Compound & Symmetry & Theory & Average energy of a set of vacancies [eV] \\
\hline
orthorhombic ScGe$_{3}$ & Cmcm, orthorhombic & r²SCAN & 1.41 \\
orthorhombic Al$_{2}$Co$_{3}$B$_{2}$ & Cmmm, orthorhombic & r²SCAN & 0.64 \\
rhombohedral Ni$_{15}$Fe$_{2}$Y$_{2}$ & R$\bar{3}$m, rhombohedral & r²SCAN & 1.52 \\
CaNi3Ga2 & P6/mmm & r²SCAN & 1.50 \\